Simulation summary

Ga$_{2}$PAs (space group P3m1, no. 156), -0.5% biaxial strain in the (0001) plane by SevenNet-0 (machine-learned potential) -> strain energy E$_{s}$ 0.415 meV atom⁻¹, direction-averaged in-plane stress σ$_{ip}$ (positive for tension) -0.603 GPa
Al$_{2}$B$_{3}$N$_{5}$ (space group R3m, no. 160), -0.75% biaxial strain in the (0001) plane by PET-MAD-S 1.6 (machine-learned potential) -> strain energy E$_{s}$ 1.852 meV atom⁻¹, direction-averaged in-plane stress σ$_{ip}$ (positive for tension) -5.262 GPa
MgYAuGa (space group F$\bar{4}$3m, no. 216), +1% uniaxial strain along [110] by HSE06 -> strain energy E$_{s}$ 0.526 meV atom⁻¹, tension-positive uniaxial stress 0.825 GPa
Ge-III, -1.5% biaxial strain in the (001) plane by LAK -> strain energy E$_{s}$ 5.022 meV atom⁻¹, direction-averaged in-plane stress σ$_{ip}$ (positive for tension) -2.430 GPa